First-principles data

Formula & System & Theory & Remark & Result \\
\hline
bare 4H-SiC(11-20) & Cl atom (in BCl2; bonded to B) of reacted BCl3 (split into BCl2 (on C and Si) and Cl (on Si)), coverage 0.93 per nm² & r²SCAN+rVV10 & other products may be lower & Cl–B bond length 1.75 Å; Δz above the uppermost heavy atom of the adsorbate-free surface 2.2 Å \\
hydroxylated wurtzite ZnO(0001) (5.6 bridging OH/nm²) & Cl atom (bonded to B, and to Zn of the surface; one of 2 alike) of intact adsorbed BCl3, θ = 0.92 nm⁻² & r²SCAN+rVV10 & the slab has an unscreened polarization field; at best metastable, as a reacted form is lower; a bond of the surface opens & Cl–B bond length 2.05 Å; d(Cl–Zn_surf) 2.61 Å; Δz above the uppermost heavy atom of the adsorbate-free surface 1.1 Å \\